Calculated properties

[vdW-DF3-opt1] CuCd5Pd2 in Cmmm, in the Pd2Cd5Au lattice: DOS within ~0.2 eV of EF = 0.335 states/eV per atom